formula  space group  system  method  remark  result
FeSi-type ruthenium monosilicide  -  zinc in an interstitial position  r²SCAN  the spin is unsure; a lower state may be missing  number of unpaired electrons per defect of charge +2 0.0; number of unpaired electrons per defect of charge +1 1; local magnetic moment on the Zn atom in charge state +1, within its PAW sphere 0.00 μ_B
GeSi3  P-4m2  rhodium replacing germanium, alloy with an ordered atomic arrangement  r²SCAN  the spin is unsure  number of unpaired electrons per defect of charge +1 0.0; number of unpaired electrons per defect of charge 0 1; number of unpaired electrons per defect of charge -1 0.0; local magnetic moment on the Rh atom in charge state 0, within its PAW sphere 0.22 μ_B
Al7N8Sc  Cm  carbon replacing nitrogen, ordered alloy, 4b site with 3 Al and 1 Sc nearest neighbors at an average distance of 1.91 Å  r²SCAN  the spin is unsure  number of unpaired electrons per defect of charge +5 0.0; number of unpaired electrons per defect of charge +4 1; number of unpaired electrons per defect of charge +3 0.0; number of unpaired electrons per defect of charge 0 1; number of unpaired electrons per defect of charge -1 0.0; local magnetic moment on the C atom in charge state +4, within its PAW sphere 0.33 μ_B
WO3  P21/c  Ge on W's site  r²SCAN  -  number of unpaired electrons per defect of charge +3 1; number of unpaired electrons per defect of charge +2 0.0; number of unpaired electrons per defect of charge -2 0.0; local magnetic moment on the Ge atom in charge state +3, within its PAW sphere -0.01 μ_B
Pb2ZrTiO6  R3m  P on Pb's site, on the 3a site with 9 O neighbours at a mean 2.77 Å  r²SCAN  -  number of unpaired electrons per defect of charge +1 0.0; number of unpaired electrons per defect of charge 0 1; number of unpaired electrons per defect of charge -1 0.0
gallium nitride (GaN)  -  tantalum in an interstitial position  r²SCAN  the spin is unsure; a lower state may be missing; the guest may have taken a host atom's site  number of unpaired electrons per defect of charge +4 1; number of unpaired electrons per defect of charge +3 0.0; number of unpaired electrons per defect of charge +2 1; local magnetic moment on the Ta atom in charge state +4, within its PAW sphere 0.15 μ_B; local magnetic moment on the Ta atom in charge state +2, within its PAW sphere 0.67 μ_B
AsIn4P3  P-43m  zinc in an interstitial position, alloy with an ordered atomic arrangement  r2SCAN+rVV10  a lower state may be missing; the spin is unsure  number of unpaired electrons per defect of charge +2 0.0; number of unpaired electrons per defect of charge +1 1; local magnetic moment on the Zn atom in charge state +1, within its PAW sphere 0.18 μ_B
gallium phosphide (GaP)  -  copper in an interstitial position  r²SCAN  the spin is unsure; a lower state may be missing  number of unpaired electrons per defect of charge +1 0.0; number of unpaired electrons per defect of charge 0 1; local magnetic moment on the Cu atom in charge state 0, within its PAW sphere 0.11 μ_B